DFT results

r2SCAN+rVV10 predicts that rhombohedral Ge$_3$Te$_4$ (No. 166) (remark: doubtful) has a mean density of states in a window of roughly ±0.2 eV centred on E$_F$ of 0.493 states/eV per atom.

HSE06 predicts that In4Sn5 (C2/m) (remark: doubtful: it includes the strain energy of another functional's geometry) has an E$_{form}$ of 0.08 eV per atom.